Calculated properties

[ωB97X-D3(BJ)] gas-phase ligand-exchange reaction TaH2Br3 + AlH3 → TaH3Br2 + AlH2Br: length of the newly formed Ta–H bond in the first product = 1.74 Å, Mayer bond order (MBO) of the newly formed Ta–H bond in the first product = 0.97, Ta Hirshfeld charge (first product) = 0.46 e, new Al–Br bond length in the second product = 2.25 Å, MBO(Al–Br) for the new bond in the second product = 1.18, q(Al) (Hirshfeld, second product) = 0.49 e
[ωB97X-D3(BJ)] reactant complex of the gas-phase insertion TaH3Cp2 + GeH2 → TaH2(GeH3)Cp2, spin multiplicity 1: Ta–H distance (bond broken in the reaction) = 1.84 Å, MBO(Ta–H) for the bond broken during the reaction = 0.58, Ta–Ge distance (bond formed in the reaction) = 3.19 Å, Mayer bond order for the tantalum–germanium bond established in the course of the reaction = 0.43, Ge–H distance (bond formed in the reaction) = 1.81 Å, Mayer bond order for the germanium–hydrogen bond established in the course of the reaction = 0.37
[ωB97X-D3(BJ)] reactant complex of the gas-phase protolysis TaH3Cp2 + HCOOH → TaH2(HCOO)Cp2 + H2, spin multiplicity 1: Ta–H distance (bond broken in the reaction) = 1.77 Å, MBO(Ta–H) for the bond broken during the reaction = 0.81, H–O distance (bond broken in the reaction) = 1.00 Å, MBO(H–O) for the bond broken during the reaction = 0.86, Ta–O distance (bond formed in the reaction) = 3.98 Å, Mayer bond order for the tantalum–oxygen bond established in the course of the reaction = 0.02